First-principles data

Compound; Space group; Functional; Result
Co(CH4N2S)2(SCN)2; P-1; r²SCAN+rVV10; distance to the next valence band of its spin 0.03 eV
monoclinic CsKCeS3; C2/c; HSE06 hybrid DFT; "theoretical least direct gap 2.26 eV; theoretical band gap with spin-orbit coupling 2.13 eV; theoretical least direct gap with spin-orbit coupling 2.14 eV"